First-principles data

Calculations on Hf₄ZnGeC₂ (P6̄m2) with PET-OMAD-S (machine-learned potential) yield a lowest ω_opt(Γ) (< 0 if imaginary) of 47.67 cm⁻¹.
Calculations on FeCuN (P4/nmm) (at 12 GPa) with r2SCAN-L yield a calculated E_g of 0.0 eV.
With DFT (LDA), we obtain for In₄PAsSb₂ (P4̄m2) a lowest ω_opt(Γ) (< 0 if imaginary) of 37.23 cm⁻¹.
Calculations on tetragonal diplatinum silicide with HSE12 yield a calculated E_g of 0.0 eV.
With DFT (r2SCAN), we obtain for AgZnAlS3 (Cm) a direction-averaged hole mass m_h (harmonic mean) of 1.245 m₀.
Calculations on RhAsSe (P2₁3) (+1.5% biaxial strain in the (111) plane, other dimensions held) with DFT (r2SCAN) yield a lowest ω_opt(Γ) (< 0 if imaginary) of 125.1 cm⁻¹, a mean clamped-ion dielectric constant of 19.40 and an isotropically averaged refractive index n(λ → ∞) of 4.404.
With DFT (PBEsol), we obtain for BaSrPb4Te6 (C2/m) (-3.6% uniaxial strain along [010]) (remark: without LO-TO splitting) a maximum zone-center phonon frequency (no LO-TO splitting) of 145 cm⁻¹.
With hybrid DFT (HSE06), we obtain for TiTaRuAl (Pmmm) a volume per atom of 15 Å^3/atom.
Calculations on Cs₃Rb₅S₄ (Pm) with HISS+SOC (remark: doubtful) yield a direction-averaged hole mass m_h (harmonic mean) of 2.042 m₀.
With hybrid DFT (HSE06), we obtain for MgHg₂S₃ (Immm) a density of states within about 0.2 eV of the Fermi energy of 0.115 states/eV per atom.
With DFT (PBEsol), we obtain for Cd4MgTe5 (I-4m2) a stiffness matrix element C13 of 34.59 GPa, a stiffness matrix element C33 of 50.42 GPa, a stiffness matrix element C44 of 18.81 GPa, a Poisson's ratio (Voigt–Reuss–Hill average) of 0.348, a speed of sound (longitudinal, polycrystalline) of 3.275 km/s and a polycrystalline shear wave velocity of 1.580 km/s.
With DFT (r2SCAN), we obtain for Mn₂CoPt₉ (P3̄m1) (remark: not the ground state) a bulk modulus K of 232 GPa.